First-principles data

Compound & Space group & Method & Remark & Formation energy [eV per atom] \\
\hline
Ba6NO3F2 & C2/m & vdW-DF-C09 & doubtful: it includes the strain energy of another functional's geometry & -2.70 \\